Computed values

Formula & Space group & Theory & Conduction-band effective mass [m_e] \\
\hline
romarchite (tin monoxide) & - & r2SCAN meta-GGA & 0.31 \\
KLiO & P4/nmm, no. 129 & r2SCAN meta-GGA & 0.56 \\
Bi5O4S2Cl3 & I4mm, no. 107 & r2SCAN+rVV10 & 0.27 \\
rosiaite-type lead metaantimonate & - & r2SCAN meta-GGA & 0.43 \\
Mg2PI & R-3m, no. 166 & r2SCAN+rVV10 & 0.48 \\
BaGa2O4 & Cm & r2SCAN meta-GGA & 0.40 \\
vacancy-ordered double perovskite Cs2PdBr6 & Fm-3m & r2SCAN+rVV10 & 0.56 \\
Bi2S2IBr & Pmm2 & r2SCAN meta-GGA & 0.22 \\
LiAu3S2 & Cccm & r2SCAN+rVV10 & 0.33 \\
CuGa2Ge2P5 & C2, no. 5 & r2SCAN meta-GGA & 0.35 \\
MgSb2Se4 & Fd-3m, no. 227 & r2SCAN+rVV10 & 0.25 \\
alamosite (lead metasilicate) & - & r2SCAN meta-GGA & 1.11 \\
CsHg2I5 & I4/mcm & r2SCAN+rVV10 & 0.37 \\
MgMn2Bi2 & P-3m1 & r2SCAN meta-GGA & 0.41 \\
TlSmSe2 & R-3m, no. 166 & r2SCAN+rVV10 & 0.72 \\
Sn4TeSe3 & Pm, no. 6 & r2SCAN meta-GGA & 0.20 \\